DFT results

According to the study of adsorption in the RPA (on RPBE's orbitals and structures), the (111) face of Cu3Au-type MgPt3 has a RPA energy of CO bound to a single surface atom minus that at its lowest-energy other site of 0.14 eV and an energy of on-top H relative to its most favourable other adsorption site in the random phase approximation of 0.20 eV. At the r²SCAN+rVV10 level, Ti3Sn2O10 (Cmm2) shows an atomic volume of 11.0 Å³/atom. According to r²SCAN, SrAl2Ge2O8 (C2/c) has a net magnetic moment μ of 0.00 Bohr magnetons per atom. According to RPBE, the (011) face of orthorhombic palladium monogermanide has a H adsorption energy (RPBE) of 0.03 eV, an adsorption energy of OH calculated with the RPBE functional of -0.14 eV and a ΔE(*H) − ΔE(*OH) (GGA-RPBE) of 0.18 eV. According to r²SCAN, alpha-zirconium has a net magnetic moment μ of 0.00 Bohr magnetons per atom. At the r²SCAN level, the (010) face of Sr16WSi7O32 (P1) shows a specific surface energy of 0.81 J m-2. According to r²SCAN, the (010) face of Cs24Pr7LuO24 (Cm) (remark: perhaps lowered by a distortion) has a specific surface energy of 0.26 J m-2. At the r²SCAN level, Sc6Sn2O (P-3m1) (remark: the magnetic order is undecided) shows a net magnetic moment μ of 0.54 Bohr magnetons per atom. According to r²SCAN+rVV10, the (010) surface of Te2SeO7 (Pmn21) has an electron affinity χ from a semilocal functional of 4.60 eV and a depth of the valence band maximum below the vacuum level in semilocal DFT of 8.31 eV. At the r²SCAN level, NiPdGa (C2/m) shows a crystal density of 9.91 g cm⁻³, a signed distance to the hull of all other phases (positive above) of 77 meV/atom, a cohesive energy E_c of 4.26 eV per atom and a DOS at the Fermi level of 0.35 per eV per atom. At the HSE06 level, NaInSi2O6 clinopyroxene shows a calculated E_g (direct) of 5.70 eV, a calculated SOC-corrected band gap of 5.58 eV, a crystal density of 4.11 g cm⁻³ and a signed distance to the hull of all other phases (positive above) of -13 meV/atom. Measurements on NaInSi2O6 (C2/c) find a density of 4.13 g/cm³ (pyroxene, calculated from X-ray cell). According to r²SCAN, NbNi5Cu2 (I4/mmm) has a calculated energy gap of 0.00 eV. According to r²SCAN, MgAuF5 (P-1) has a shear elastic modulus of 22 GPa and a Young's modulus of 56 GPa. According to r²SCAN, Mg_i in Cr5N6 (P63/mcm) has a relaxation volume of one Mg interstitial of 11.5 Å^3 and a change in total magnetic moment of the cell on adding one Mg atom of 2 μB. At the r²SCAN level, the (103) face of Ce2InO2 (I4/mmm) shows a work function of 2.72 eV. According to a hydrogen-like model (on r²SCAN's band mass), Li_i in HgCdSeS (R3m) (remark: a hydrogen-like estimate) has a donor level below the CBM of 0.00 eV and an ionization energy of the deepest defect level, measured from the nearer band edge of 0.00 eV. According to the study of adsorption in HSE06 (starting from r²SCAN's structures), the (010) surface of HfW (Cmmm) has a CO adsorption energy (HSE06) of -2.994 eV. At the r²SCAN level, the (301) face of Co5Ir4 (I4/mmm) shows a work function of 5.22 eV. According to r²SCAN, the (103) face of SrCu2Si2 (I4/mmm) has a work function of 3.49 eV. At the r²SCAN level, the (01-11) surface of δ-Pd2Al3 (P-3m1) shows a specific surface energy of 1.37 J m-2. According to r²SCAN, Mg3ZnSe4 (P-43m) (remark: no self-trapped carrier was found) has a stabilisation energy of the self-trapped hole relative to the delocalised hole of 0.00 eV. At the r²SCAN+rVV10 level, PdZnIn (Pnma) shows an atomic volume of 16.7 Å³/atom. According to r²SCAN, GaNb3O9 (C2/c) has a net magnetic moment μ of 0.00 Bohr magnetons per atom. At the r²SCAN level, double perovskite Sr2ZnMoO6 (I4/m) shows a formation energy per atom of -2.60 eV per atom.